Relaxed structures from a DFT study of Sn on C's site next to a vacancy of C in C (Fd-3m)

They can include metastable forms and reference structures, such as a clean host or a free molecule. Learned potentials proposed many of the starting structures, and made any amorphous part.

A periodic cell (C254Sn, net moment 2 μB), relaxed in HSE06:
255
Lattice="-7.0907 7.0907 7.0907 7.0907 -7.0907 7.0907 7.0907 7.0907 -7.0907" pbc="T T T"
C 7.093 5.317 -5.319
C 5.319 7.091 -5.319
C 4.434 6.206 -4.433
C 7.088 3.545 -3.545
C 5.319 5.317 -3.549
C 3.551 7.096 -3.546
C 2.66 2.66 -2.66
C 4.432 4.427 -2.665
C 7.968 4.433 -2.654
C 2.669 6.212 -2.662
C 6.204 6.204 -2.663
C 4.434 7.979 -2.662
C 2.659 9.752 -2.658
C 9.705 2.669 -2.609
C 7.083 1.772 -1.769
C 5.316 3.54 -1.778
C 1.78 3.551 -1.771
C 3.548 5.311 -1.783
C 7.086 5.317 -1.775
C 5.319 7.087 -1.78
C 3.546 8.863 -1.775
C 1.773 10.637 -1.769
C 10.586 1.764 -1.728
C 8.83 3.549 -1.742
C 2.655 0.886 -0.887
C 6.199 0.887 -0.885
C 9.718 0.884 -0.854
C 0.893 2.664 -0.879
C 4.429 2.656 -0.887
C 7.957 2.659 -0.868
C 2.662 4.43 -0.887
C 6.2 4.422 -0.893
C 0.888 6.211 -0.884
C 4.432 6.186 -0.906
C 2.657 7.973 -0.895
C 7.087 0.004 0.001
C 10.631 -0.001 0.009
C 1.774 1.773 0.002
C 5.314 1.772 0.001
C 8.844 1.774 0.019
C 3.545 3.542 -0.001
C 7.08 3.542 0.007
C 0 3.551 0.009
C 1.77 5.313 -0.002
C 5.317 5.299 -0.018
C 3.541 7.06 -0.032
C 1.765 8.859 -0.007
C 0.003 10.637 0.001
C 4.422 7.928 0.842
C 6.208 -0.878 0.885
C 9.752 -0.885 0.89
C 0.885 0.886 0.883
C 4.429 0.885 0.887
C 7.969 0.89 0.897
C 11.521 0.888 0.889
C -0.888 2.66 0.889
C 2.659 2.657 0.887
C 6.197 2.658 0.891
C 9.745 2.661 0.894
C 0.884 4.43 0.89
C 4.43 4.425 0.882
C 7.975 4.428 0.889
C -0.89 6.212 0.897
C 2.652 6.192 0.88
C 6.207 6.172 0.856
C 0.877 7.973 0.885
C 2.664 9.729 0.893
C -0.886 9.752 0.887
C 0.894 11.518 0.891
C 5.327 7.047 1.723
C 3.46 8.724 1.689
C 3.557 -1.784 1.785
C 10.64 -1.771 1.773
C 7.121 -1.74 1.77
C 1.773 -0.003 1.772
C 5.318 0.002 1.774
C 8.87 0.011 1.776
C -0.001 1.771 1.772
C 3.545 1.771 1.773
C 7.085 1.774 1.779
C 10.636 1.776 1.776
C -1.776 3.545 1.776
C 1.771 3.542 1.773
C 5.314 3.543 1.774
C 8.862 3.546 1.777
C -0.011 5.311 1.776
C 3.54 5.31 1.768
C 7.091 5.31 1.768
C -1.775 7.096 1.779
C 1.739 7.06 1.77
C -0.003 8.863 1.774
C -1.772 10.637 1.773
C 1.783 10.624 1.785
C 6.253 -2.614 2.65
C 2.614 7.928 2.65
C 2.664 -2.665 2.68
C 9.756 -2.655 2.658
C 0.884 -0.884 2.659
C 4.435 -0.885 2.663
C 7.995 -0.867 2.66
C -0.887 0.887 2.658
C 2.659 0.885 2.657
C 6.203 0.889 2.662
C 9.754 0.893 2.66
C -2.66 2.66 2.66
C 0.884 2.656 2.658
C 4.431 2.658 2.659
C 7.975 2.661 2.662
C -0.893 4.427 2.66
C 2.654 4.425 2.658
C 6.203 4.43 2.658
C -2.661 6.206 2.662
C 0.866 6.186 2.66
C 4.426 6.192 2.654
C -0.89 7.979 2.662
C 0.884 9.747 2.663
C -2.658 9.751 2.659
C -0.886 11.522 2.657
C 8.882 -1.754 3.545
C -0.001 0.001 3.543
C 3.546 0.002 3.546
C 7.094 0.008 3.547
C -1.773 1.773 3.544
C 1.773 1.772 3.542
C 5.318 1.774 3.546
C 8.864 1.776 3.547
C -3.546 3.546 3.547
C -0.006 3.54 3.544
C 3.546 3.543 3.543
C 7.09 3.547 3.547
C -1.777 5.317 3.547
C 1.754 5.299 3.545
C 5.314 5.317 3.542
C -3.547 7.092 3.547
C -0.008 7.087 3.547
C -1.775 8.863 3.546
C -3.543 10.635 3.543
C 7.134 -3.495 3.555
C 1.765 -1.765 3.55
C 5.322 -1.76 3.55
C 3.495 7.047 3.555
C 1.759 8.859 3.55
C 3.46 -3.461 3.685
C 8.009 -2.628 4.435
C 2.657 -0.878 4.437
C 6.208 -0.877 4.436
C 0.887 0.887 4.428
C 4.434 0.889 4.431
C 7.977 0.891 4.432
C -0.888 2.657 4.429
C 2.663 2.658 4.426
C 6.204 2.661 4.432
C -2.661 4.432 4.433
C 0.878 4.422 4.429
C 4.43 4.43 4.431
C 7.975 4.435 4.433
C -0.891 6.204 4.432
C 2.628 6.172 4.435
C 6.191 6.216 4.42
C -2.661 7.977 4.432
C 0.877 7.973 4.436
C -0.89 9.747 4.431
C 6.288 -4.292 4.516
C 4.422 -2.614 4.482
C 4.291 7.893 4.516
C 7.084 -5.297 5.312
C 7.097 -1.759 5.325
C 3.541 -1.74 5.349
C 1.773 0.004 5.316
C 5.319 0.008 5.322
C 8.864 0.003 5.314
C 0.003 1.772 5.311
C 3.551 1.774 5.313
C 7.09 1.776 5.318
C -1.773 3.545 5.316
C 1.779 3.542 5.308
C 5.319 3.547 5.318
C -3.547 5.317 5.322
C -0.003 5.317 5.314
C 3.54 5.31 5.319
C 7.085 5.327 5.314
C -1.776 7.092 5.318
C 1.759 7.085 5.325
C 5.296 7.097 5.312
C -3.547 8.862 5.318
C 5.327 -3.495 5.363
C 6.191 -6.192 6.193
C 4.426 -4.427 6.217
C 2.652 -2.652 6.218
C 6.207 -2.628 6.237
C 0.888 -0.888 6.199
C 4.432 -0.867 6.223
C -0.883 0.882 6.196
C 2.669 0.89 6.197
C 6.204 0.891 6.205
C -2.656 2.656 6.203
C 0.904 2.659 6.185
C 4.434 2.661 6.203
C 7.975 2.659 6.203
C -4.428 4.427 6.213
C -0.882 4.433 6.196
C 2.661 4.428 6.203
C 6.204 4.435 6.203
C -2.659 6.206 6.203
C 0.88 6.203 6.207
C 4.426 6.198 6.212
C 5.314 -5.314 7.092
C 3.54 -3.541 7.1
C 1.77 -1.77 7.097
C 5.317 -1.754 7.11
C 0.006 -0.006 7.078
C 3.548 0.011 7.098
C 7.086 0.003 7.092
C -1.769 1.768 7.078
C 1.791 1.774 7.073
C 5.319 1.776 7.092
C -3.534 3.534 7.102
C 0.03 3.549 7.058
C 3.549 3.546 7.09
C -5.316 5.316 7.094
C -1.769 5.326 7.084
C 1.778 5.321 7.089
C 5.317 5.317 7.093
C -3.547 7.088 7.092
C 0.918 0.884 7.947
C -0.837 2.669 7.933
C 4.43 -2.655 7.985
C 2.662 -0.885 7.98
C 4.432 0.893 7.982
C 2.666 2.661 7.973
C -2.639 4.426 7.983
C 0.899 4.439 7.971
C 4.434 4.432 7.978
C -4.428 6.197 7.982
C 6.204 6.206 7.974
C 0.044 1.764 8.814
C -1.634 3.63 8.779
C 3.545 -1.771 8.868
C 1.78 -0.001 8.859
C 3.547 1.776 8.865
C 1.781 3.55 8.859
C -0.803 0.802 9.61
C 0.893 -0.893 9.745
C 2.66 0.888 9.749
C 0.898 2.664 9.745
C 2.659 -2.659 9.753
Sn -2.217 2.216 10.193
C 1.774 -1.774 10.636
C -0.007 0.007 10.615
C 1.773 1.777 10.633
C 2.655 -0.885 11.523
C 0.874 0.899 11.51
C 1.764 0.005 12.404
C 0.883 -0.883 13.292
C -0.005 0.005 14.174

A periodic cell (C254Sn, charge -1, net moment 1 μB), relaxed in HSE06:
255
Lattice="-7.0907 7.0907 7.0907 7.0907 -7.0907 7.0907 7.0907 7.0907 -7.0907" pbc="T T T"
C 6.209 6.204 -6.196
C 7.088 5.32 -5.314
C 5.318 7.092 -5.316
C 6.2 4.432 -4.432
C 10.588 3.588 -3.552
C 7.084 3.549 -3.546
C 5.314 5.319 -3.547
C 2.658 2.658 -2.659
C 4.429 4.43 -2.663
C 7.957 4.451 -2.658
C 6.197 6.21 -2.66
C 4.431 7.977 -2.66
C 2.664 9.744 -2.66
C 9.708 2.709 -2.64
C 7.091 1.773 -1.774
C 1.779 3.547 -1.768
C 5.317 3.539 -1.78
C 8.831 3.577 -1.771
C 3.545 5.317 -1.777
C 7.08 5.325 -1.777
C 5.315 7.092 -1.776
C 3.546 8.861 -1.775
C 1.779 10.626 -1.776
C 10.564 1.913 -1.684
C 2.664 0.885 -0.883
C 9.759 0.914 -0.891
C 0.918 2.661 -0.855
C 4.432 2.651 -0.893
C 7.97 2.664 -0.885
C 2.662 4.43 -0.89
C 6.2 4.423 -0.899
C 4.43 6.199 -0.894
C 2.655 7.976 -0.894
C 6.203 7.976 -0.888
C 4.431 9.749 -0.888
C 0.029 -0.001 0.032
C 3.548 0 0
C 10.647 0.014 -0.012
C 1.792 1.773 0.019
C 5.319 1.769 -0.002
C 8.857 1.775 0.008
C 3.548 3.533 -0.009
C 7.087 3.542 -0.002
C 0.006 3.554 0.015
C 1.77 5.316 -0.006
C 5.318 5.296 -0.023
C 3.541 7.086 -0.009
C 7.091 7.085 -0.009
C 1.754 8.863 -0.019
C 5.314 8.859 -0.001
C 3.54 10.637 -0.008
C 2.661 -0.882 0.888
C 0.904 0.887 0.906
C 4.435 0.885 0.887
C 7.975 0.888 0.889
C 11.526 0.891 0.888
C -0.883 2.664 0.896
C 2.669 2.655 0.894
C 6.204 2.655 0.885
C 9.748 2.665 0.896
C 0.888 4.434 0.893
C 4.431 4.409 0.864
C 7.979 4.426 0.884
C -0.89 6.217 0.896
C 2.652 6.197 0.872
C 6.204 6.169 0.85
C 0.866 7.977 0.867
C 4.43 7.969 0.874
C 2.63 9.751 0.855
C 0.881 11.524 0.885
C 3.544 5.282 1.737
C 5.335 7.035 1.723
C 1.74 7.09 1.741
C 3.497 8.871 1.73
C 3.54 -1.764 1.772
C 1.779 0.004 1.783
C 5.319 -0.001 1.773
C 8.864 0 1.77
C 0.003 1.775 1.78
C 3.552 1.772 1.778
C 7.089 1.77 1.774
C 10.637 1.774 1.775
C 1.774 3.542 1.776
C 5.319 3.537 1.768
C 8.865 3.543 1.777
C -1.772 3.551 1.781
C -0.003 5.321 1.777
C 7.097 5.304 1.765
C -1.774 7.099 1.78
C -0.006 8.865 1.769
C 1.761 10.642 1.767
C 4.414 6.155 2.603
C 6.276 7.837 2.571
C 2.618 7.959 2.609
C 4.29 9.837 2.572
C 6.192 -2.671 2.673
C 2.63 -2.627 2.658
C 0.879 -0.876 2.663
C 4.431 -0.884 2.66
C 7.976 -0.889 2.659
C 11.52 -0.886 2.658
C -0.888 0.889 2.662
C 2.664 0.888 2.665
C 6.204 0.885 2.659
C 9.75 0.885 2.658
C -2.657 2.658 2.662
C 0.886 2.659 2.663
C 4.434 2.656 2.66
C 7.977 2.655 2.659
C -0.887 4.433 2.664
C 2.658 4.423 2.653
C 6.207 4.423 2.654
C -2.659 6.211 2.667
C 0.879 6.203 2.654
C -0.888 7.981 2.661
C 0.881 9.753 2.657
C 3.473 7.002 3.405
C 1.754 -1.753 3.546
C 5.314 -1.771 3.55
C 8.865 -1.77 3.547
C -0.006 0.006 3.547
C 3.546 0.003 3.548
C 7.09 -0.001 3.544
C 10.636 0.001 3.544
C -1.773 1.773 3.547
C 1.773 1.775 3.549
C 5.318 1.772 3.545
C 8.864 1.77 3.544
C -3.539 3.541 3.547
C -0.001 3.545 3.549
C 3.546 3.544 3.544
C 7.094 3.538 3.544
C -1.771 5.32 3.549
C 1.766 5.31 3.543
C 5.319 5.306 3.538
C 7.131 7.041 3.527
C -3.544 7.093 3.549
C 0 7.092 3.545
C -1.774 8.864 3.545
C 1.767 8.867 3.543
C 7.081 -3.55 3.573
Sn 4.874 8.421 3.989
C 7.983 -2.651 4.434
C 4.43 -2.646 4.44
C 2.655 -0.879 4.434
C 6.203 -0.884 4.433
C 9.75 -0.885 4.429
C 0.885 0.89 4.433
C 4.431 0.888 4.432
C 7.975 0.885 4.429
C -0.887 2.659 4.433
C 2.659 2.661 4.433
C 6.203 2.657 4.429
C -2.656 4.431 4.434
C 0.884 4.429 4.43
C 4.435 4.431 4.428
C 7.995 4.413 4.431
C -4.426 6.201 4.433
C -0.884 6.206 4.434
C 2.668 6.21 4.404
C 6.252 6.162 4.439
C -2.659 7.977 4.432
C 0.889 7.981 4.429
C -0.888 9.748 4.429
C 6.276 -4.343 4.572
C 3.541 -1.763 5.323
C 7.091 -1.763 5.324
C 1.772 0.004 5.318
C 5.315 0.003 5.317
C 8.862 0 5.314
C -0.001 1.774 5.32
C 3.545 1.774 5.318
C 7.085 1.772 5.312
C -1.771 3.545 5.32
C 1.773 3.549 5.319
C 5.318 3.544 5.317
C -3.542 5.318 5.318
C 0.004 5.32 5.319
C 3.556 5.331 5.305
C 7.119 5.287 5.319
C -5.313 7.088 5.321
C -1.771 7.091 5.318
C 1.79 7.104 5.305
C -3.544 8.86 5.316
C 7.131 -5.299 5.368
C 5.335 -3.495 5.374
C 5.459 7.004 5.405
C 6.252 -6.211 6.247
C 2.652 -2.644 6.213
C 6.204 -2.622 6.24
C 0.884 -0.883 6.201
C 4.43 -0.878 6.21
C 7.975 -0.882 6.202
C 2.66 0.89 6.204
C 6.197 0.888 6.2
C 0.885 2.66 6.208
C 4.43 2.661 6.204
C 7.97 2.656 6.194
C -4.43 4.431 6.201
C -0.885 4.431 6.208
C 2.664 4.44 6.199
C 6.209 4.424 6.205
C -6.193 6.199 6.21
C -2.657 6.205 6.204
C 0.897 6.211 6.199
C 4.452 6.212 6.198
C -0.884 7.976 6.204
C 4.414 -4.376 6.255
C 5.319 -5.31 7.103
C 3.544 -3.51 7.127
C 1.77 -1.766 7.093
C 5.318 -1.749 7.113
C 3.545 0.005 7.092
C 7.08 0.005 7.084
C 1.774 1.771 7.088
C 5.314 1.775 7.09
C -0.006 3.54 7.099
C 3.543 3.549 7.09
C 7.088 3.542 7.09
C -5.313 5.317 7.093
C -1.773 5.32 7.089
C 1.775 5.321 7.088
C 5.321 5.311 7.098
C 0.004 7.09 7.09
C 4.431 -2.637 8
C 2.662 -0.882 7.98
C 0.892 0.884 7.969
C 4.429 0.891 7.979
C -0.898 2.646 7.99
C 2.654 2.66 7.979
C 6.2 2.659 7.977
C -2.663 4.439 7.97
C 0.883 4.429 7.98
C 4.431 4.43 7.979
C -0.885 6.201 7.978
C 2.664 6.21 7.969
C 3.548 -1.763 8.876
C 1.779 -0.004 8.862
C -0.01 1.745 8.869
C 3.542 1.775 8.865
C -1.794 3.539 8.871
C 1.761 3.54 8.87
C 5.315 3.545 8.864
C -0.006 5.31 8.869
C 3.543 5.319 8.86
C 0.918 -0.918 9.749
C 2.654 4.431 9.749
C 2.669 -2.666 9.754
C 2.658 0.886 9.751
C 0.868 2.646 9.763
C 4.429 2.659 9.75
C 1.792 -1.792 10.636
C 1.769 1.77 10.64
C 3.542 3.545 10.635
C 0.892 0.884 11.525

A periodic cell (C254Sn, charge -2), relaxed in HSE06:
255
Lattice="-7.0907 7.0907 7.0907 7.0907 -7.0907 7.0907 7.0907 7.0907 -7.0907" pbc="T T T"
C 4.435 6.206 -4.434
C 7.089 3.544 -3.545
C 5.319 5.317 -3.549
C 3.552 7.097 -3.546
C 4.432 4.426 -2.667
C 7.968 4.433 -2.653
C 2.67 6.213 -2.663
C 6.203 6.204 -2.663
C 4.434 7.979 -2.661
C 2.659 9.752 -2.657
C 9.704 2.679 -2.606
C 7.083 1.772 -1.769
C 5.316 3.538 -1.779
C 1.78 3.551 -1.772
C 3.549 5.31 -1.785
C 7.087 5.316 -1.776
C 5.319 7.087 -1.78
C 3.546 8.863 -1.773
C 1.773 10.638 -1.769
C 10.582 1.754 -1.728
C 8.828 3.545 -1.739
C 6.2 0.887 -0.886
C 9.716 0.888 -0.852
C 0.893 2.66 -0.879
C 4.429 2.656 -0.888
C 7.954 2.66 -0.865
C 2.662 4.429 -0.889
C 6.199 4.42 -0.895
C 0.887 6.211 -0.885
C 4.43 6.183 -0.908
C 2.657 7.972 -0.894
C 7.086 0.004 0.002
C 10.63 -0.001 0.008
C 1.775 1.775 0.003
C 5.314 1.771 0.001
C 8.841 1.772 0.022
C 3.545 3.542 -0.001
C 7.078 3.541 0.008
C 0 3.551 0.008
C 1.77 5.313 -0.002
C 5.318 5.296 -0.021
C 3.546 7.058 -0.034
C 1.765 8.863 -0.007
C 0.003 10.638 0.001
C 4.412 7.925 0.842
C 6.209 -0.878 0.885
C 9.753 -0.884 0.89
C 0.885 0.886 0.882
C 4.429 0.885 0.887
C 7.968 0.891 0.898
C 11.521 0.888 0.887
C 2.66 2.656 0.888
C 6.196 2.659 0.893
C 9.745 2.661 0.893
C 0.883 4.429 0.89
C 4.43 4.425 0.882
C 7.974 4.429 0.89
C -0.892 6.213 0.898
C 2.652 6.191 0.88
C 6.202 6.17 0.853
C 0.878 7.972 0.885
C 2.667 9.72 0.895
C -0.885 9.752 0.887
C 0.896 11.516 0.893
C 5.337 7.047 1.72
C 3.463 8.72 1.691
C 10.639 -1.772 1.773
C 7.123 -1.738 1.774
C 1.773 -0.004 1.772
C 5.318 0.001 1.774
C 8.871 0.012 1.777
C 12.41 0.001 1.77
C -0.002 1.772 1.77
C 3.545 1.771 1.773
C 7.084 1.774 1.78
C 10.637 1.776 1.775
C 1.771 3.542 1.773
C 5.314 3.544 1.774
C 8.862 3.546 1.777
C -0.013 5.31 1.777
C 3.541 5.312 1.77
C 7.091 5.311 1.767
C -1.774 7.097 1.78
C 1.738 7.058 1.774
C -0.001 8.863 1.774
C -1.772 10.636 1.773
C 1.789 10.623 1.787
C 0.003 12.408 1.772
C 6.256 -2.614 2.64
C 2.614 7.925 2.64
C 2.667 -2.667 2.689
C 9.756 -2.655 2.658
C 0.883 -0.883 2.661
C 4.435 -0.888 2.663
C 7.998 -0.864 2.658
C -0.888 0.887 2.657
C 2.659 0.885 2.657
C 6.202 0.889 2.662
C 9.755 0.894 2.66
C -2.66 2.66 2.66
C 0.884 2.656 2.657
C 4.431 2.658 2.659
C 7.975 2.661 2.663
C -0.895 4.426 2.66
C 2.654 4.425 2.658
C 6.202 4.432 2.659
C -2.662 6.206 2.663
C 0.864 6.183 2.658
C 4.427 6.197 2.656
C -0.889 7.979 2.662
C 0.887 9.746 2.663
C -2.659 9.75 2.659
C -0.885 11.522 2.657
C 1.765 -1.765 3.546
C 5.321 -1.764 3.549
C 8.885 -1.751 3.546
C -0.002 0.002 3.542
C 3.546 0.001 3.546
C 7.094 0.007 3.547
C -1.773 1.773 3.544
C 1.773 1.771 3.542
C 5.317 1.774 3.546
C 8.864 1.777 3.547
C -3.546 3.545 3.547
C -0.007 3.538 3.545
C 3.546 3.544 3.542
C 7.089 3.548 3.547
C -1.777 5.317 3.547
C 1.751 5.296 3.546
C 5.313 5.32 3.541
C -0.008 7.087 3.547
C -1.775 8.864 3.546
C 1.764 8.86 3.549
C 7.134 -3.492 3.565
C 3.492 7.047 3.565
C 3.463 -3.463 3.689
C 9.749 -4.431 4.43
C 8.011 -2.625 4.431
C 2.657 -0.878 4.437
C 6.207 -0.879 4.435
C 0.886 0.887 4.428
C 4.434 0.889 4.43
C 7.977 0.891 4.432
C -0.889 2.656 4.43
C 2.664 2.659 4.424
C 6.203 2.661 4.431
C -2.661 4.431 4.434
C 0.877 4.42 4.427
C 4.43 4.432 4.43
C 7.975 4.436 4.433
C -0.891 6.204 4.432
C 2.625 6.17 4.431
C 6.19 6.222 4.418
C -2.661 7.978 4.431
C 0.879 7.974 4.435
C -0.889 9.747 4.43
C 6.285 -4.288 4.513
C 4.412 -2.614 4.485
C 4.287 7.896 4.513
C 7.081 -5.287 5.309
C 7.097 -1.758 5.325
C 1.774 0.004 5.314
C 5.319 0.007 5.322
C 8.865 0.004 5.315
C 0.003 1.772 5.311
C 3.552 1.774 5.312
C 7.089 1.777 5.317
C -1.773 3.544 5.317
C 1.78 3.541 5.306
C 5.319 3.548 5.317
C -3.547 5.318 5.322
C -0.004 5.316 5.315
C 3.539 5.311 5.319
C 7.084 5.329 5.312
C -1.777 7.092 5.317
C 1.758 7.084 5.325
C 5.287 7.1 5.309
C -3.548 8.862 5.317
C 5.337 -3.492 5.362
C 3.546 -1.738 5.351
C 4.427 -4.428 6.212
C 2.652 -2.652 6.219
C 6.202 -2.625 6.239
C 0.887 -0.888 6.198
C 4.43 -0.864 6.226
C -0.884 0.884 6.198
C 2.67 0.891 6.196
C 6.203 0.891 6.205
C -2.656 2.655 6.206
C 0.907 2.66 6.182
C 4.435 2.661 6.203
C 7.973 2.657 6.202
C -4.426 4.426 6.215
C -0.882 4.433 6.196
C 2.662 4.429 6.202
C 6.205 4.436 6.204
C -2.658 6.208 6.202
C 0.88 6.203 6.206
C 4.43 6.198 6.212
C -4.436 7.976 6.204
C 5.313 -5.314 7.089
C 3.541 -3.542 7.097
C 1.77 -1.77 7.097
C 5.318 -1.751 7.113
C 0.006 -0.006 7.076
C 3.549 0.012 7.099
C 7.087 0.004 7.093
C -1.77 1.77 7.083
C 1.794 1.772 7.069
C 5.319 1.777 7.092
C -3.532 3.532 7.108
C 0.033 3.545 7.056
C 3.549 3.546 7.09
C -5.316 5.315 7.094
C -1.773 5.326 7.084
C 1.778 5.32 7.089
C 5.315 5.316 7.094
C -3.547 7.087 7.092
C 0.92 0.888 7.944
C -0.834 2.679 7.933
C 6.202 -4.431 7.978
C 4.43 -2.655 7.984
C 2.662 -0.884 7.981
C 4.432 0.894 7.983
C 2.665 2.661 7.973
C -2.629 4.423 7.986
C 0.9 4.439 7.97
C 4.435 4.431 7.978
C -4.426 6.194 7.983
C 6.205 6.206 7.973
C 0.044 1.754 8.811
C -1.63 3.627 8.782
C 5.314 -3.547 8.866
C 3.545 -1.772 8.867
C 1.78 0 8.858
C 3.547 1.776 8.865
C 1.779 3.549 8.86
C -3.532 5.301 8.877
C -0.805 0.805 9.606
C 0.893 -0.893 9.749
C 2.659 0.888 9.749
C 0.894 2.663 9.746
C 2.66 -2.66 9.753
Sn -2.217 2.216 10.193
C 1.775 -1.775 10.634
C -0.009 0.009 10.606
C 3.542 0.001 10.638
C 1.77 1.777 10.632
C 3.547 3.544 10.633
C 2.654 -0.885 11.524
C 0.869 0.901 11.509
C 1.761 0.007 12.402
C 0.882 -0.883 13.292
C -0.901 0.901 13.278
C -0.007 0.007 14.171
